| formula | method | reacting Si-H bond distance in reactant 2 [Å] | MBO of the reacting Si–H bond in reactant 2 | Hirshfeld charge on Si in the second reactant [e] |
|---|---|---|---|---|
| gas-phase ligand exchange between RhH2F4 and SiH4 to form RhH3F3 and SiH3F | ωB97X-D3(BJ) | 1.48 | 0.96 | 0.29 |